Simulation summary

| compound | space group | case | method | remark | shortest C–O bond length at the defect (96-site supercell, single k-point) [Å] | ⟨d(Si–O)⟩ (defect Si, 3 neighbors, 96-site cell, 1 k-point) [Å] |
|---|---|---|---|---|---|---|
| HfO2 | Pca21 | C on O's site next to Si on Hf's site, charge +2, at a 4-fold site of O, C1 symmetry | HSE06 at r2SCAN's lattice | the structure may be metastable in r2SCAN | 1.451 | 1.670 |